DFT results

Within DFT-r2SCAN, an O atom (bonded to 1 In and 2 Ga; 3.49 Å from the defect) at an O vacancy (charge 0; the missing O was bonded to 1 In, 1 Ga and 1 Zn; nearest metals Ga at 1.7 Å, Zn at 1.7 Å, In at 2.9 Å, Ga at 3.1 Å and Ga at 3.2 Å) in amorphous oxide with a metal composition of In:Ga:Zn = 1:2:1 (remark: not checked against measurements; a learned potential made the glass; includes a lasting rearrangement of the glass; with the core hole its sign may differ) is found to have an initial-state O 1s binding-energy shift (relative to its element's mean in the defect-free film) of 0.26 eV and an initial-state O 1s binding-energy shift (relative to the same atom without the defect) of -0.02 eV.
An O atom (bonded to 2 Ga and 1 Zn; 3.07 Å from the defect) at an O vacancy (charge 0; the missing O was bonded to 1 In, 1 Ga and 1 Zn; nearest metals Zn at 1.5 Å, In at 1.6 Å, Ga at 2.6 Å, Ga at 3.3 Å and In at 3.7 Å) in amorphous InGaZnO4 (cooled at 3 K/ps) was studied in DFT-r2SCAN (remark: not checked against measurements; a learned potential made the glass; with the core hole its sign may differ), where its initial-state O 1s binding-energy shift (relative to its element's mean in the defect-free film) equals -0.06 eV and its initial-state O 1s binding-energy shift (relative to the same atom without the defect) equals -0.10 eV.
Within DFT-r2SCAN, an O atom (bonded to 3 Ga; 2.85 Å from the defect) at interstitial H (charge -1; as a hydroxyl; nearest metals Ga at 2.4 Å, Ga at 2.6 Å, Ga at 2.8 Å, Ga at 2.8 Å and Ga at 2.9 Å) in Ga2O3 with an amorphous structure (remark: not checked against measurements; a learned potential made the glass; metals trap two of the electrons; without the cell's charged background, about 0.2 eV higher per unit of positive charge; with the core hole its sign may differ) is found to have an initial-state O 1s binding-energy shift (relative to its element's mean in the defect-free film) of 0.04 eV and an initial-state O 1s binding-energy shift (relative to the same atom without the defect) of -0.05 eV.
An O atom (bonded to 2 In and 2 Ga; 3.39 Å from the defect) at an O vacancy (charge +2; the missing O was bonded to 3 In and 1 Ga; nearest metals In at 2.4 Å, In at 2.5 Å, Ga at 2.7 Å, In at 2.7 Å and Ga at 3.2 Å) in In-Ga-O in the amorphous phase (In:Ga at. ratio 1:1) was studied in DFT-r2SCAN (remark: not checked against measurements; a learned potential made the glass; the structure isn't a minimum in HSE06; without the cell's charged background, about 0.2 eV higher per unit of positive charge; with the core hole its sign may differ), where its initial-state O 1s binding-energy shift (relative to its element's mean in the defect-free film) equals 0.35 eV and its initial-state O 1s binding-energy shift (relative to the same atom without the defect) equals 0.17 eV.
Within DFT-r2SCAN, an O atom (bonded to 2 In and 2 Zn; 2.78 Å from the defect) at an O vacancy holding one H (charge -1; as H on metal; the missing O was bonded to 2 In and 2 Zn; nearest metals In at 1.9 Å, Zn at 2.1 Å, Zn at 2.1 Å, In at 2.2 Å and Zn at 3.5 Å) in In-Zn-O in the amorphous phase (In:Zn at. ratio 1:2) (remark: not checked against measurements; a learned potential made the glass; it may ionize in a larger cell; metals trap two of the electrons, and in HSE06 such forms are almost never as stable as charge +1; without the cell's charged background, about 0.2 eV higher per unit of positive charge; with the core hole its sign may differ) is found to have an initial-state O 1s binding-energy shift (relative to its element's mean in the defect-free film) of -0.47 eV and an initial-state O 1s binding-energy shift (relative to the same atom without the defect) of 0.06 eV.
An O atom (bonded to 4 In; 3.23 Å from the defect) at two interstitial H from a split H2 (charge 0; as one H on metal and a hydroxyl; the metals nearest to either H are In at 1.7 Å, In at 2.7 Å, In at 2.8 Å, In at 2.9 Å and In at 3.2 Å) in In2O3 with an amorphous structure was studied in DFT-r2SCAN (remark: not checked against measurements; a learned potential made the glass; includes a lasting rearrangement of the glass; with the core hole its sign may differ), where its initial-state O 1s binding-energy shift (relative to its element's mean in the defect-free film) equals 0.35 eV and its initial-state O 1s binding-energy shift (relative to the same atom without the defect) equals 0.04 eV.
An O atom (bonded to 1 In and 3 Zn; 3.13 Å from the defect) at an O vacancy holding one H (charge -1; as H on metal; the missing O was bonded to 1 In and 3 Zn; nearest metals Zn at 1.5 Å, Zn at 1.9 Å, In at 2.2 Å, Zn at 2.7 Å and Zn at 2.9 Å) in amorphous In-Zn oxide (In:Zn = 1:3) was studied in DFT-r2SCAN (remark: not checked against measurements; a learned potential made the glass; it may ionize in a larger cell; metals trap two of the electrons, and in HSE06 such forms are almost never as stable as charge +1; without the cell's charged background, about 0.2 eV higher per unit of positive charge; with the core hole its sign may differ), where its initial-state O 1s binding-energy shift (relative to its element's mean in the defect-free film) equals -0.18 eV and its initial-state O 1s binding-energy shift (relative to the same atom without the defect) equals 0.03 eV.
Within DFT-r2SCAN, an O atom (bonded to 2 Ga and 2 Zn; 3.65 Å from the defect) at an O vacancy (charge +2; the missing O was bonded to 2 Ga and 1 Zn; nearest metals Ga at 1.9 Å, Zn at 2.6 Å, Ga at 2.6 Å, Ga at 3.3 Å and Zn at 3.4 Å) in amorphous oxide with a metal composition of In:Ga:Zn = 1:3:2 (remark: not checked against measurements; a learned potential made the glass; without the cell's charged background, about 0.2 eV higher per unit of positive charge; with the core hole its sign may differ) is found to have an initial-state O 1s binding-energy shift (relative to its element's mean in the defect-free film) of -0.01 eV and an initial-state O 1s binding-energy shift (relative to the same atom without the defect) of -0.28 eV.
Within DFT-r2SCAN, an O atom (bonded to 1 In and 2 Ga; 3.04 Å from the defect) (the lower in shift of 2 such) at an O vacancy holding one H (charge -1; as H on metal; the missing O was bonded to 1 In and 2 Ga; nearest metals Ga at 1.4 Å, Ga at 1.6 Å, In at 2.4 Å, Ga at 2.8 Å and Ga at 3.4 Å) in In-Ga-O in the amorphous phase (In:Ga at. ratio 1:5) (remark: not checked against measurements; a learned potential made the glass; metals trap two of the electrons, and in HSE06 such forms are almost never as stable as charge +1; without the cell's charged background, about 0.2 eV higher per unit of positive charge; with the core hole its sign may differ) is found to have an initial-state O 1s binding-energy shift (relative to its element's mean in the defect-free film) of -0.15 eV and an initial-state O 1s binding-energy shift (relative to the same atom without the defect) of -0.14 eV.
An O atom (of a hydroxyl; neighbours Zn at 1.93 Å (which has 4 O), In at 2.22 Å (7 O); H at 0.965 Å; 0.97 Å from the defect) at interstitial H (charge -1; as a hydroxyl; nearest metals Zn at 2.5 Å, In at 2.6 Å, Zn at 2.9 Å, In at 2.9 Å and Zn at 3.4 Å) in amorphous oxide with a metal composition of In:Ga:Zn = 1:1:4 was studied in DFT-r2SCAN (remark: not checked against measurements; a learned potential made the glass; metals trap two of the electrons, and in HSE06 such forms are almost never as stable as charge +1; includes a lasting rearrangement of the glass; without the cell's charged background, about 0.2 eV higher per unit of positive charge; with the core hole its sign may differ), where its initial-state O 1s binding-energy shift (relative to its element's mean in the defect-free film) equals 0.56 eV and its initial-state O 1s binding-energy shift (relative to the same atom without the defect) equals -0.23 eV.
Within DFT-r2SCAN, an O atom (neighbours Ga at 1.80 Å (which has 4 O), In at 2.09 Å (5 O), In at 2.15 Å (5 O); 3.24 Å from the defect) at an O vacancy (charge +2; the missing O was bonded to 2 Ga and 1 Zn; nearest metals Ga at 1.7 Å, Ga at 2.3 Å, Zn at 2.5 Å, Ga at 3.4 Å and Zn at 3.7 Å) in amorphous oxide with a metal composition of In:Ga:Zn = 2:3:1 (remark: not checked against measurements; a learned potential made the glass; includes a lasting rearrangement of the glass; without the cell's charged background, about 0.2 eV higher per unit of positive charge; with the core hole its sign may differ) is found to have an initial-state O 1s binding-energy shift (relative to its element's mean in the defect-free film) of 0.12 eV and an initial-state O 1s binding-energy shift (relative to the same atom without the defect) of -0.64 eV.
Within DFT-r2SCAN, an O atom (bonded to 2 Ga and 1 Zn; 3.68 Å from the defect) at interstitial H (charge +1; as a hydroxyl; nearest metals Ga at 2.3 Å, Zn at 2.4 Å, Zn at 2.8 Å, Ga at 3.0 Å and Ga at 3.3 Å) in Ga-Zn-O in the amorphous phase (Ga:Zn at. ratio 5:1) (remark: not checked against measurements; a learned potential made the glass; without the cell's charged background, about 0.2 eV higher per unit of positive charge; with the core hole its sign may differ) is found to have an initial-state O 1s binding-energy shift (relative to its element's mean in the defect-free film) of -0.40 eV and an initial-state O 1s binding-energy shift (relative to the same atom without the defect) of 0.24 eV.
An O atom (of a hydroxyl; neighbours In at 2.26 Å (which has 6 O), In at 2.38 Å (6 O), In at 2.46 Å (6 O); H at 0.970 Å; 0.97 Å from the defect) at interstitial H (charge -1; as a hydroxyl; nearest metals In at 2.5 Å, In at 2.5 Å, In at 2.6 Å, In at 2.9 Å and In at 2.9 Å) in In-Zn-O in the amorphous phase (In:Zn at. ratio 5:1) was studied in DFT-r2SCAN (remark: not checked against measurements; a learned potential made the glass; the structure isn't a minimum in HSE06; it may ionize in a larger cell; metals trap two of the electrons, and in HSE06 such forms are almost never as stable as charge +1; includes a lasting rearrangement of the glass; without the cell's charged background, about 0.2 eV higher per unit of positive charge; with the core hole its sign may differ), where its initial-state O 1s binding-energy shift (relative to its element's mean in the defect-free film) equals 0.73 eV and its initial-state O 1s binding-energy shift (relative to the same atom without the defect) equals 0.77 eV.
Within DFT-r2SCAN, an O atom (bonded to 2 Ga and 2 Zn; 2.60 Å from the defect) at an O vacancy with one H 2.2 Å away (charge -1; as H on metal; the missing O was bonded to 1 Ga and 3 Zn; the metals nearest to the vacant site are Zn at 1.5 Å, Zn at 1.9 Å, Zn at 2.1 Å, Ga at 2.3 Å and Ga at 3.4 Å) in Ga-Zn-O in the amorphous phase (Ga:Zn at. ratio 1:1) (remark: not checked against measurements; a learned potential made the glass; the structure isn't a minimum in HSE06; metals trap two of the electrons; without the cell's charged background, about 0.2 eV higher per unit of positive charge; with the core hole its sign may differ) is found to have an initial-state O 1s binding-energy shift (relative to its element's mean in the defect-free film) of 0.24 eV and an initial-state O 1s binding-energy shift (relative to the same atom without the defect) of 0.60 eV.
Within DFT-r2SCAN, an O atom (bonded to 2 In and 1 Ga; 2.44 Å from the defect) at an O vacancy holding two H (charge 0; as two H on metals; the missing O was bonded to 1 In, 1 Ga and 1 Zn; nearest metals Ga at 1.8 Å, Zn at 1.9 Å, In at 2.2 Å, Ga at 3.2 Å and Ga at 3.5 Å) in amorphous In-Ga-Zn oxide (In:Ga:Zn = 3:2:1) (remark: not checked against measurements; a learned potential made the glass; with the core hole its sign may differ) is found to have an initial-state O 1s binding-energy shift (relative to its element's mean in the defect-free film) of -0.07 eV and an initial-state O 1s binding-energy shift (relative to the same atom without the defect) of -0.04 eV.
An O atom (bonded to 2 In and 1 Zn; 3.10 Å from the defect) at an O vacancy (charge +2; the missing O was bonded to 1 In, 1 Ga and 1 Zn; nearest metals Zn at 2.7 Å, Zn at 2.7 Å, Ga at 2.8 Å, In at 3.1 Å and Ga at 3.6 Å) in amorphous oxide with a metal composition of In:Ga:Zn = 2:1:2 was studied in DFT-r2SCAN (remark: not checked against measurements; a learned potential made the glass; includes a lasting rearrangement of the glass; without the cell's charged background, about 0.2 eV higher per unit of positive charge; with the core hole its sign may differ), where its initial-state O 1s binding-energy shift (relative to its element's mean in the defect-free film) equals 0.05 eV and its initial-state O 1s binding-energy shift (relative to the same atom without the defect) equals 0.35 eV.
Within DFT-r2SCAN, an O atom (bonded to 1 Ga and 2 Zn; 3.44 Å from the defect) at an O vacancy holding one H (charge -1; as H on metal; the missing O was bonded to 3 Ga; nearest metals Ga at 1.6 Å, Ga at 1.7 Å, Ga at 2.2 Å, Zn at 3.3 Å and Ga at 3.5 Å) in Ga-Zn-O in the amorphous phase (Ga:Zn at. ratio 2:1) (remark: not checked against measurements; a learned potential made the glass; metals trap two of the electrons; without the cell's charged background, about 0.2 eV higher per unit of positive charge; with the core hole its sign may differ) is found to have an initial-state O 1s binding-energy shift (relative to its element's mean in the defect-free film) of -0.33 eV and an initial-state O 1s binding-energy shift (relative to the same atom without the defect) of 0.10 eV.
An O atom (bonded to 3 In and 1 Ga; 3.24 Å from the defect) at interstitial H (charge +1; as a hydroxyl; nearest metals Zn at 2.6 Å, Ga at 2.8 Å, In at 2.8 Å, In at 2.8 Å and Ga at 2.9 Å) in amorphous oxide with a metal composition of In:Ga:Zn = 2:1:3 was studied in DFT-r2SCAN (remark: not checked against measurements; a learned potential made the glass; includes a lasting rearrangement of the glass; without the cell's charged background, about 0.2 eV higher per unit of positive charge; with the core hole its sign may differ), where its initial-state O 1s binding-energy shift (relative to its element's mean in the defect-free film) equals -0.17 eV and its initial-state O 1s binding-energy shift (relative to the same atom without the defect) equals -0.04 eV.
An O atom (bonded to 2 Ga and 1 Zn; 2.93 Å from the defect) at interstitial H (charge -1; as H on metal; nearest metals Zn at 1.6 Å, Zn at 1.8 Å, Ga at 2.5 Å, Zn at 3.1 Å and Zn at 3.3 Å) in amorphous oxide with a metal composition of In:Ga:Zn = 1:3:6 was studied in DFT-r2SCAN (remark: not checked against measurements; a learned potential made the glass; usually not the lowest form at this charge; without the cell's charged background, about 0.2 eV higher per unit of positive charge; with the core hole its sign may differ), where its initial-state O 1s binding-energy shift (relative to its element's mean in the defect-free film) equals -0.15 eV and its initial-state O 1s binding-energy shift (relative to the same atom without the defect) equals 0.25 eV.
Within DFT-r2SCAN, an O atom (bonded to 1 Ga and 2 Zn; 3.68 Å from the defect) at an O vacancy (charge 0; the missing O was bonded to 1 Ga and 2 Zn; nearest metals Ga at 1.5 Å, Zn at 1.5 Å, Zn at 2.1 Å, Ga at 3.2 Å and Zn at 3.4 Å) in Ga-Zn-O in the amorphous phase (Ga:Zn at. ratio 1:2) (remark: not checked against measurements; a learned potential made the glass; with the core hole its sign may differ) is found to have an initial-state O 1s binding-energy shift (relative to its element's mean in the defect-free film) of 0.22 eV and an initial-state O 1s binding-energy shift (relative to the same atom without the defect) of 0.12 eV.
An O atom (bonded to 1 Ga and 3 Zn; 2.86 Å from the defect) at interstitial H (charge -1; as H on metal; nearest metals Zn at 1.6 Å, Zn at 1.8 Å, Zn at 3.1 Å, Zn at 3.2 Å and Ga at 3.3 Å) in amorphous Ga-Zn oxide (Ga:Zn = 1:5) was studied in DFT-r2SCAN (remark: not checked against measurements; a learned potential made the glass; usually not the lowest form at this charge; without the cell's charged background, about 0.2 eV higher per unit of positive charge; with the core hole its sign may differ), where its initial-state O 1s binding-energy shift (relative to its element's mean in the defect-free film) equals -0.22 eV and its initial-state O 1s binding-energy shift (relative to the same atom without the defect) equals 0.23 eV.
An O atom (bonded to 4 In; 3.28 Å from the defect) at an O vacancy (charge 0; the missing O was bonded to 1 In and 3 Zn; nearest metals In at 1.8 Å, Zn at 1.9 Å, Zn at 2.1 Å, Zn at 2.7 Å and Zn at 3.7 Å) in amorphous In-Ga-Zn oxide (In:Ga:Zn = 5:1:6) was studied in DFT-r2SCAN (remark: not checked against measurements; a learned potential made the glass; with the core hole its sign may differ), where its initial-state O 1s binding-energy shift (relative to its element's mean in the defect-free film) equals 0.26 eV and its initial-state O 1s binding-energy shift (relative to the same atom without the defect) equals -0.16 eV.
An O atom (bonded to 3 In; to 3 In and 1 Zn without the defect; 2.15 Å from the defect) at an O vacancy with one H 3.6 Å away (charge -1; as H on metal; the missing O was bonded to 3 In and 1 Zn; the metals nearest to the vacant site are In at 1.7 Å, In at 2.0 Å, In at 2.3 Å, In at 3.5 Å and In at 3.9 Å) in amorphous oxide with a metal composition of In:Ga:Zn = 10:1:1 was studied in DFT-r2SCAN (remark: not checked against measurements; a learned potential made the glass; it may ionize in a larger cell; metals trap two of the electrons, and in HSE06 such forms are almost never as stable as charge +1; without the cell's charged background, about 0.2 eV higher per unit of positive charge; with the core hole its sign may differ), where its initial-state O 1s binding-energy shift (relative to its element's mean in the defect-free film) equals 0.02 eV and its initial-state O 1s binding-energy shift (relative to the same atom without the defect) equals -0.15 eV.
Within DFT-r2SCAN, an O atom (neighbours Zn at 2.03 Å (which has 4 O), In at 2.11 Å (6 O), Ga at 2.15 Å (5 O), In at 2.31 Å (4 O), Zn at 2.45 Å (5 O); 3.26 Å from the defect) at an O vacancy holding one H (charge -1; as H on metal; the missing O was bonded to 1 In, 1 Ga and 2 Zn; nearest metals In at 2.0 Å, Zn at 2.0 Å, Zn at 2.1 Å, Ga at 2.2 Å and Zn at 3.4 Å) in amorphous oxide with a metal composition of In:Ga:Zn = 1:1:2 (remark: not checked against measurements; a learned potential made the glass; metals trap two of the electrons, and in HSE06 such forms are almost never as stable as charge +1; without the cell's charged background, about 0.2 eV higher per unit of positive charge; with the core hole its sign may differ) is found to have an initial-state O 1s binding-energy shift (relative to its element's mean in the defect-free film) of -0.55 eV and an initial-state O 1s binding-energy shift (relative to the same atom without the defect) of -0.70 eV.